Within PBEsol (partly with r2SCAN force constants) + T-matrix and Boltzmann transport, the point defect N_Sb in gallium antimonide-I (neutral, defect concentration 1 × 10²⁰ cm⁻³) (remark: the same calculation in r2SCAN missed its lab check; the host's gap nearly or wholly closes in this functional; sensitive to a small gap between the defect's levels) is found to have a lattice thermal conductivity at 300 K (with only the defect's mass change) of 22.5 W/(m K) and a lattice thermal conductivity at 300 K (with only the defect's force-constant change) of 20.3 W/(m K).
Within G0W0@ωB97X-D3(BJ)//ωB97X-D3(BJ), gaseous FeBr(CO)2 (name: bromodicarbonyliron) (remark: not checked against measurements; a ground state's spin is unsure) is found to have a binding energy of occupied level 19 (counted from the highest, with levels of like energy grouped) of 22.5 eV and a binding energy of occupied level 20 (counted from the highest, with levels of like energy grouped) of 36.1 eV.
the gas-phase protolysis Hf(OH)Cl3 + H2O → Hf(OH)2Cl2 + HCl was studied in transition-state theory with Eckart tunneling on PBE0-D3(BJ)//ωB97X-D3(BJ) (remark: the same calculation in ωB97M-V missed its lab check on rates), where its log10 of the rate constant in cm³ molecule⁻¹ s⁻¹ (100 °C, high-pressure limit) equals -15.6, its log10 of the rate constant in cm³ molecule⁻¹ s⁻¹ (200 °C, high-pressure limit) equals -15.0, its log10 of the rate constant in cm³ molecule⁻¹ s⁻¹ (300 °C, high-pressure limit) equals -14.6 and its log10 of the rate constant in cm³ molecule⁻¹ s⁻¹ (400 °C, high-pressure limit) equals -14.2.
The point defect Cd_Sn in rutile tin dioxide (charge -1, spin 1/2, about C2h symmetry, nucleus: Sn with 6 O at 2.01 to 2.08 Å, 3.63 Å from the atom with the most spin, mean of 4 alike) was studied in PBEsol on HSE06 geometries, where its net spin on the atom (in its Voronoi cell) equals 0.000 electrons.
Within HSE06 ΔSCF on r2SCAN+rVV10 geometries, a C atom (bonded to O and 2 C) of intact adsorbed hexafluoroacetylacetone (enol) on hydroxyl-covered monoclinic HfO₂(001) with a bridging OH density of 7.6 × 10¹⁴ cm⁻² (θ = 0.95 nm⁻²) (remark: its lab check passed, but had no case like this; at best metastable, as a reacted form is lower) is found to have a core-level C 1s binding energy (from the vacuum level of the adsorbate-free surface, calibrated to one measured line) of 291.98 eV.
the reaction HMe-amd* → Me-amd* + H* on Al-terminated NiAl(100) (HMe-amd: N,N'-dimethylacetamidine, Me-amd: N,N'-dimethylacetamidinate) was studied in optB88-vdW//rev-vdW-DF2 (remark: not checked against measurements), where its reaction energy (each species adsorbed separately) equals -0.42 eV.
Within transition-state theory on RPBE//r2SCAN+rVV10, the reaction O-H* + Si2Cl6 → O-Si(SiCl3)Cl2* + HCl (first ligand exchange; SiCl3 = trichlorosilyl) on GaAs(110), with one OH on each top Ga and one H on each top As (1.35 nm² cell) (remark: r2SCAN+rVV10 missed its lab check on barriers; a lower path may exist) is found to have a log10 of the rate of crossing the barrier in s⁻¹ (from the gas at 1 Torr, per free site, 100 °C) of -13.3, a log10 of the rate of crossing the barrier in s⁻¹ (from the gas at 1 Torr, per free site, 200 °C) of -10.7, a log10 of the rate of crossing the barrier in s⁻¹ (from the gas at 1 Torr, per free site, 300 °C) of -9.0 and a log10 of the rate of crossing the barrier in s⁻¹ (from the gas at 1 Torr, per free site, 400 °C) of -7.8.
gaseous Lu(C13H32N3Si2)(hmds)2 (C13H32N3Si2 has SMILES CC(C)N=C([N-]C(C)C)N([Si](C)(C)C)[Si](C)(C)C) (from the crystal with space group P21/c, 4 formula units per primitive cell, hypothetical packing copied from the Ce analogue) was studied in rev-vdW-DF2, where its dipole moment equals 4.20 D and its mean Lu-N bond length equals 2.220 Å.
Within RPBE//r2SCAN+rVV10, the reaction Cl* + H* → HCl (ligand's removal by adsorbed hydrogen; following HCl → Cl* + H*) on unpassivated Pt(111) surface (lateral cell area of 1.07 nm²) (remark: not checked against measurements; its electronic state is in doubt) is found to have an activation barrier (from the start of the path) of 0.43 eV, a reverse barrier (from the adsorbed products) of 0.04 eV and an overall barrier (largest rise from any state to a later one, desorption included) of 0.43 eV.
the reaction MoCp2Cl2* → MoCp2Cl* + Cl* on Mo(110) precovered with 5.7 CH3 per nm² (lateral cell area: 1.75 nm²) was studied in optB88-vdW//rev-vdW-DF2 (remark: the same calculation in rev-vdW-DF2 missed its lab check on clean surfaces' barriers; any barrier to entering the layer is left out), where its energy of the transition state relative to the gas-phase reactant equals -0.70 eV.
Within PBE0-D3(BJ)/SMD//B3LYP-D4, the H₃O⁺-promoted hydrolysis of the Si–N bond of the Si3N4 model cluster Si(NH₂)₃-NH₂ in water (A-type (associative) path, +1 explicit H2O, 1 M etchant) (remark: this method missed its lab check; with so few waters the barrier may be far off; ωB97M-V's Si-N barriers are far below those from measured etch rates) is found to have a Gibbs energy barrier at 25 °C (largest rise from the reactants or any minimum reached first) of 35.6 kJ/mol and a log10 of the Eyring rate per bond in s⁻¹ (25 °C, 1 mol/L of etchant) of 6.6.
An O atom (bonded to 2 In and 2 Ga; 3.88 Å from the defect) at an O vacancy (charge 0; the missing O was bonded to 4 In; nearest metals In at 1.8 Å, In at 1.9 Å, In at 2.4 Å, In at 2.5 Å and Ga at 3.5 Å) in amorphous oxide of In and Ga in the atomic ratio 2:1 was studied in HSE06 on r2SCAN geometries (remark: such values missed their lab check; a learned potential made the glass), where its quadrupole coupling C_Q of ¹⁷O equals -3.71 MHz.
Within r2SCAN with HSE06 band edges, the point defect Nb_Sc in cubic scandium oxide in Ia-3 (Wyckoff 8a site with 6 O neighbours, mean distance 2.12 Å, chemical potentials set to the elemental phases) (remark: not checked against measurements) is found to have a formation energy with Fermi level in mid gap of 1.95 eV and a most stable charge with Fermi level in mid gap of 2 e.
The point defect V_Ti in anatase titanium dioxide in I4₁/amd (total magnetic moment 1 μB for q = -1 and 0 μB for q = -2, metastable configuration at q = -2) was studied in DD-r2SCAN (remark: one charge is never the lowest (negative U); the host also self-traps holes; such values missed their lab check), where its emission width at 0 K (hole capture at charge -2) equals 0.69 eV.
Within PW6B95-D3(BJ)//ωB97X-D3(BJ), the gas-phase addition Mo((CH3)3CN)2(N(CH3)2)2 + HCl → Mo((CH3)3CNH)((CH3)3CN)(N(CH3)2)2Cl (remark: not checked against measurements) is found to have a reaction enthalpy at 298 K of -84.6 kJ/mol.
Within TASK, a germanium vacancy close to the interface between SiO₂ and Si₀.₅Ge₀.₅(001) strained to the Si lattice constant (z = 9.0 Å into Si₀.₅Ge₀.₅, with z = 0 at interface 2, site surrounded by 2 Ge and 2 Si nearest neighbours) (remark: one site in one model; shallow levels aren't counted; a nearby site is lower; a lower state of another sort isn't counted) is found to have a stable charge with the Fermi level at the VBM of Si0.5Ge0.5 of 0.00 e and a stable charge with the Fermi level at the CBM of Si0.5Ge0.5 of -2 e.
The B_Al-Nᵢ associate in wurtzite aluminum nitride (charge +2, Cs symmetry, local vibrational mode: the 5th highest of 5, in a phonon gap) was studied in DFT-r2SCAN (remark: its lab check passed, but had no case like this), where its harmonic wavenumber equals 592 cm-1 and its harmonic wavenumber (¹⁰B in place of ¹¹B at the defect's B) equals 596 cm-1.
Within r2SCAN+rVV10, a HfS₂-supported PtSSe layer (Se-Pt-S upward) in AbC CaB registry (bottom-up stacking notation, uppercase anions, strained into a commensurate 1×1 cell) (remark: not checked against measurements) is found to have an energy relative to AbC AbC stacking of 75.82 meV per unit cell, an interlayer spacing between the facing atomic planes of 3.714 Å and an electrostatic potential step (vacuum above minus below) of -645.8 mV.
carbon on the silicon site near the interface of SiO₂ with the polar faces of 4H-SiC (model 3) (SiO₂ on Si-face 4H-SiC(0001), interface 1, 5.8 Å deep in the 4H-SiC, site with 4 C neighbours) was studied in TASK (remark: one site in one model; shallow levels aren't counted), where its stable charge across the gap of 4H-SiC equals 0.00 e.
A Zn atom (bonded to 4 O at 1.89 to 2.02 Å) in amorphous In-Zn oxide (In:Zn = 5:1) (defect-free, quenched sample 5) was studied in DFT-r2SCAN (remark: such values missed their lab check; a learned potential made the glass), where its quadrupole coupling C_Q of ⁶⁷Zn equals -23.2 MHz and its field-gradient asymmetry η equals 0.36.
lithium niobate(10-11) in R3c (LiNbO₃-type structure, 16.9 Å slab relaxed in a 1×1 surface cell, corrugated cut interlocking by 0.60 Å, O-terminated on both faces, on one face, Li atom 0.54 Å below the outermost atom) was studied in DFT-r2SCAN (remark: may depend on the slab's thickness; the slab may have begun to change phase, so it may depend on the thickness), where its outward displacement from the bulk site equals 1.43 Å, its lateral displacement from the bulk site equals 1.29 Å, its Bader charge equals 0.90 e and its shortest Li-O distance equals 1.803 Å.
Within transition-state theory with Eckart tunneling on PBE0-D3(BJ)//ωB97X-D3(BJ), the gas-phase reaction Al(CH₃)₂Cl + H₂O₂ → Al(CH₃)(OOH)Cl + CH₄ (remark: the same calculation in ωB97M-V missed its lab check on rates) is found to have a log10 of the rate constant in cm³ molecule⁻¹ s⁻¹ (100 °C, high-pressure limit) of -13.3, a log10 of the rate constant in cm³ molecule⁻¹ s⁻¹ (200 °C, high-pressure limit) of -13.5, a log10 of the rate constant in cm³ molecule⁻¹ s⁻¹ (300 °C, high-pressure limit) of -13.5 and a log10 of the rate constant in cm³ molecule⁻¹ s⁻¹ (400 °C, high-pressure limit) of -13.5.
The point defect Rh_Zr in monoclinic zirconia (charge -2, spin 1/2, about C1 symmetry, nucleus: O with 3 Zr at 2.08 to 2.15 Å, 2.85 Å from the atom with the most spin) was studied in r2SCAN on HSE06 geometries (remark: this charge is never the stable one; in a test radical the isotropic part was over 25% off the all-electron value), where its isotropic ¹⁷O hyperfine coupling a equals -3.80 MHz and its axial ¹⁷O hyperfine coupling b (A∥ = a + 2b) equals -1.03 MHz.
Within DFT-HSE06, the point defect Cd_Hf in CdI2-type hafnium disulfide (remark: a further charge may be stable) is found to have a highest stable charge of 0.00 e and a lowest stable charge of -2 e.
Within RPBE, Cl diffusion along the Σ13 (320)[001] symmetric tilt grain boundary in fcc Cu (remark: the same calculation in r2SCAN missed its lab check) is found to have a segregation energy from its most stable site in bulk Cu (negative if bound) of -1.11 eV.
A Ga atom (bonded to 5 O; 3.86 Å from the defect) at an O vacancy holding two H (charge 0; as two H on metals; the missing O was bonded to 3 Ga; nearest metals Ga at 1.9 Å, Ga at 1.9 Å, Ga at 2.1 Å, Ga at 3.1 Å and Ga at 3.6 Å) in amorphous oxide of In and Ga in the atomic ratio 1:5 was studied in DFT-r2SCAN (remark: not checked against measurements; a learned potential made the glass; with the core hole its sign may differ), where its initial-state Ga 1s binding-energy shift (relative to its element's mean in the defect-free film) equals -0.20 eV and its initial-state Ga 1s binding-energy shift (relative to the same atom without the defect) equals 0.07 eV.
Within HISS, a vacancy of Ge next to interstitial O in diamond-cubic Ge in Fd-3m (net spin 0 μB at charge 0 and 1 μB at charge -1) (remark: this method missed its lab check) is found to have a transition level above valence band (0/-1) of 0.44 eV and a transition level below conduction band (0/-1) of 0.63 eV.
Within r2SCAN on HSE06 geometries, the F_O-La_Zr associate in zircon-type ZrSiO₄ (charge -1, spin 1/2, about Cs symmetry, nucleus: Zr with 7 O at 2.14 to 2.35 Å and 1 F at 2.38 Å, with the most spin) (remark: this charge is never the stable one) is found to have a net spin on the atom (in its Voronoi cell) of 0.660 electrons.
Within collision-limit rate theory on CCSD(T)//ωB97X-D3(BJ), Ni(CH₂CHCH₂)₂ + Ga(CH₃)₃ → Ni(CH₂CHCH₂)(CH₃) + Ga(CH₂CHCH₂)(CH₃)₂ (gas-phase ligand exchange) (remark: not checked against measurements; no saddle was found, and the real rate may be far lower; a large T1 diagnostic) is found to have a log10 of an upper bound on the rate constant in cm³ molecule⁻¹ s⁻¹ (100 °C, high-pressure limit) of -29.2, a log10 of an upper bound on the rate constant in cm³ molecule⁻¹ s⁻¹ (200 °C, high-pressure limit) of -24.6, a log10 of an upper bound on the rate constant in cm³ molecule⁻¹ s⁻¹ (300 °C, high-pressure limit) of -21.5 and a log10 of an upper bound on the rate constant in cm³ molecule⁻¹ s⁻¹ (400 °C, high-pressure limit) of -19.4.
Within RPBE//rev-vdW-DF2, Ir(acac)3 on Ir(211) with 2.2 preadsorbed B atoms per nm² (1.82 nm² cell, acac: acetylacetonate) (remark: the same calculation in rev-vdW-DF2 missed its lab check on clean surfaces) is found to have an adsorption energy (negative if bound) of -0.06 eV and a change in adsorption energy from the clean surface (positive if weaker) of 0.28 eV.
solid Fe(C5H4Me)2 (P21/c phase, molecular solid, 4 formula units in each primitive cell) was studied in rev-vdW-DF2 (remark: this method missed its lab check on differences between like compounds; probably too high, as the crystal has no thermal expansion or disorder), where its sublimation entropy at 298 K and 1 bar equals 197 J/(mol K).
Within ωB97M-V/C-PCM//B3LYP-D4, the aqueous cleavage of the Si-Si bond of SiF₂-Si on an edge of a ten-atom silicon cage capped with H, as on a (100) face (a cluster model of silicon), by OH⁻ with N(CH₃)₄⁺ (explicit solvation by 3 extra waters, 1 molar etchant in preassociated form, associative channel) (remark: this method missed its lab check; no saddle was found, so a constrained structure stands in for it) is found to have a Gibbs energy of the first transition state relative to the separated reactants (Si-O forms and H transfer, 25 °C) of 33.1 kJ/mol.